According to r2SCAN+rVV10, MgGa2Se4 in P-42m has a first-order pressure coefficient of the electronic gap of 69.3 meV/GPa, a calculated band gap volume deformation potential of -3.08 eV, a calculated logarithmic volume derivative of the minimum direct bandgap of -3.04 eV and a bulk modulus under hydrostatic loading of 44.5 GPa.